Mg2MnN2 (C2/m); r2SCAN; maximum on-site magnetic moment: 2.94 μB; μ_0M: 0.00 T; energy of the lowest non-ferromagnetic order relative to the ferromagnetic state: -185 meV per magnetic atom
Sm2MnVO6 (P21/c); r2SCAN+U; ΔE_f: -3.1 eV/atom